We ran r²SCAN+rVV10 on a surface O atom (bonded to H and Si, and to Hf of the adsorbate; 0.2 Å below the adsorbate-free surface's top heavy atom) beside intact adsorbed HfI4 on dehydrated a-SiO$_{2}$ (strained, exposed Si sites, 1.4 free OH nm⁻²) (θ = 0.69 nm⁻²) (remark: one small patch, and a learned potential made the glass; the surface is metastable, as it has a lower form; at best metastable, as a reacted form is lower) and found that its d(O–H) is 0.97 angstrom, its d(O–Si) is 1.68 angstrom and its O(surface)-Hf(adsorbate) bond distance is 2.27 angstrom.
When an O atom (bonded to H and C; donating an H bond to O) of intact adsorbed EtCOOH on amorphous Al2O3 with 7.2 OH per nm² (coverage 0.90 per nm²) is calculated with r²SCAN+rVV10 (remark: one small patch, and a learned potential made the glass; the surface is metastable, as it has a lower form), the d(O–H) is 1.04 angstrom, the d(O–C) is 1.29 angstrom, the H···O distance as donor D in D–H···O is 1.53 angstrom and the height z (z = 0 at the top heavy atom of the adsorbate-free surface) is 1.3 angstrom.
We ran r²SCAN+rVV10 on a surface O atom (bonded to H and Hf, and to Ru of the adsorbate; 0.1 Å above the adsorbate-free surface's top heavy atom) beside the adsorbed product of the step O-H* + Ru(EtCp)(dmpd) → O-Ru(EtCp)* + Hdmpd (dmpd = 2,4-dimethylpentadienyl) on hydroxyl-covered monoclinic HfO$_{2}$($\bar{1}$11) with OH densities of 2.3 nm⁻² (terminal) and 2.3 nm⁻² (bridging) (θ = 0.76 nm⁻²) (remark: the product may have lower forms) and found that its d(O–H) is 0.96 angstrom, its d(O–Hf) is 2.08 angstrom and its O(surface)-Ru(adsorbate) bond distance is 2.09 angstrom.